When the reaction Al(hfac)(CH3)* → Al(CH3)* + hfac* on Rh(111) (hfac: hexafluoroacetylacetonate) is calculated with harmonic transition-state theory on rev-vdW-DF2 (remark: this method missed its lab check on barriers), the log10 of the forward rate constant in s⁻¹ at 200 °C is 0.7, the log10 of the forward rate constant in s⁻¹ at 300 °C is 3.0, the log10 of the forward rate constant in s⁻¹ at 400 °C is 4.6 and the log10 of the reverse reaction rate per site in s⁻¹ at unit coverages and 300 °C is 11.7.
When an H atom (neighbours Ga at 1.69 Å (which has 4 O), In at 1.93 Å (5 O); nearest O at 2.55 and 2.64 Å) at an O vacancy holding one H (charge -1; as H on metal; the missing O was bonded to 1 In and 2 Ga; nearest metals Ga at 2.0 Å, In at 2.1 Å, Ga at 2.2 Å, Ga at 2.6 Å and Ga at 3.4 Å) in amorphous mixed oxide of indium, gallium and zinc in the atomic proportions 2:3:1 is calculated with r2SCAN meta-GGA (remark: such values missed their lab check, which had only other elements; a learned potential made the glass; it may ionize in a larger cell; metals trap two of the electrons, and in HSE06 such forms are almost never as stable as charge +1), the NQCC C_Q for ²H is 0.070 MHz and the quadrupolar asymmetry is 0.21.
We ran DD-r2SCAN on a vacancy of In in InGaZnO4 (P2/m) (with its cations ordered, on the In site with 6 O neighbours at a mean 2.19 Å, net spin 1 μB at charge 0 and 2 μB at charge -1, in a metastable form at charge 0) (remark: may be a broken-symmetry spin state; one charge is never the lowest (negative U); from an extrapolated curve; such barriers missed their lab check, and real ones can be far lower) and found that its classical barrier for hole capture at charge state -1 (configuration-coordinate diagram) is 0.00 eV and its Marcus barrier height for hole trapping at the defect with charge -1 is 0.00 eV.
When CaPd2Al3 (P6/mmm) (r2SCAN structure) is calculated with r2SCAN meta-GGA, the product of bulk resistivity and electron mean free path for current along a, with constant mean free path is 21.4 ×10⁻¹⁶ Ω m², the (ρ₀λ)_c, constant mean free path is 12.7 ×10⁻¹⁶ Ω m² and the constant-mean-free-path ρλ (harmonic mean over the three principal axes) is 17.5 ×10⁻¹⁶ Ω m².
When hexagonal NbSi2 is calculated with RPBE + Boltzmann transport (remark: the same calculation in r2SCAN missed its lab check), the electron mean free path λ along a at 295 K, from the ρλ product and the phonon-limited resistivity is 4.62 nm, the electron mean free path in the c direction at 295 K, as the ρλ product over the electron-phonon resistivity is 8.22 nm, the current-weighted average electronic mean free path in the a direction at 295 K is 5.34 nm and the current-weighted electron mean free path along the c axis at 295 K is 10.8 nm.
When a Ga atom (bonded to 4 O; 3.14 Å from the defect) at an O vacancy holding one H (charge +1; as H on metal; the missing O was bonded to 2 In and 2 Zn; nearest metals Zn at 1.8 Å, In at 2.2 Å, Zn at 2.6 Å, In at 3.1 Å and Ga at 3.1 Å) in amorphous mixed oxide of indium, gallium and zinc in the atomic proportions 3:1:1 is calculated with r2SCAN meta-GGA (remark: not checked against measurements; a learned potential made the glass; without the cell's charged background, about 0.2 eV higher per unit of positive charge; with the core hole its sign may differ), the initial-state ΔBE(Ga 1s) vs. the Ga mean in the defect-free film is 0.07 eV and the initial-state gallium 1s core-electron binding energy minus that of the same atom without the defect is -0.07 eV.
When the gas-phase addition WOCl4 + HI → W(OH)Cl4I is calculated with ωB97M-V//ωB97X-D3(BJ), the Eckart-barrier tunneling enhancement factor at the highest saddle point at 100 °C is 4, the Eckart-barrier tunneling enhancement factor at the highest saddle point at 200 °C is 2.2, the Eckart-barrier tunneling enhancement factor at the highest saddle point at 300 °C is 1.7 and the Eckart-barrier tunneling enhancement factor at the highest saddle point at 400 °C is 1.5.
We ran r2SCAN meta-GGA on a regular Si-Si bond with added 2 H near the interface of nitrided SiO2 on Si(001) (1.2 Å into the Si from interface 1) (remark: one site in one model; not checked against measurements) and found that its energy required to remove 2 H as free atoms, with the charge staying at 0 is 4.89 eV, its binding energy (positive if bound) relative to 2 free H atoms (Fermi level at the VBM of Si) is 4.89 eV, its binding energy (positive if bound) relative to 2 free H atoms (Fermi level at mid-gap of Si) is 4.89 eV and its binding energy (positive if bound) relative to 2 free H atoms (Fermi level at the CBM of Si) is 4.89 eV.
We ran HSE06 hybrid DFT on wurtzite Al0.67Sc0.33N doped with 12.5% La on the cation sites (0 GPa, Al26Sc16La6N48 quasirandom supercell, single configuration) (remark: not checked against measurements) and found that its cell length a is 3.375 Å and its c-axis lattice parameter is 5.137 Å.
We ran HSE06 + a hydrogenic model with r2SCAN's band mass on tin-site indium (In(Sn)) in α-SnO (remark: an unsure finite-size correction; this method missed its lab check) and found that its charge-state transition level (0/−) referenced to the VBM is 0.11 eV and its charge-state transition level (0/−) under the CBM is 0.23 eV.
We ran CCSD(T)//ωB97X-D3(BJ) on gaseous Ir(CO)(PF3) (name: carbonyl(trifluorophosphine)iridium) (remark: not checked against measurements) and found that its vertical ionisation energy (VIE) is 8.57 eV, its EA_ad is 2.33 eV and its vertical photodetachment energy of the anion is 3.20 eV.
We ran HSE06 hybrid DFT on a carbon–fluorine defect pair (C(i)–F(i)) in diamond cubic Si (Fd-3m) (charge 0, spin 1/2, about Cs symmetry, nucleus: Si with 1 C at 1.85 Å and 3 Si at 2.34 to 2.46 Å, 1.85 Å from the atom with the most spin) (remark: sensitive to the k-mesh) and found that its local spin population from Voronoi analysis is 0.008 electrons, its l = 0 projected spin population in the atom's PAW sphere is -0.004 electrons, its PAW-sphere p spin population of the atom is -0.012 electrons and its integrated d spin density inside the atomic PAW sphere is 0.011 electrons.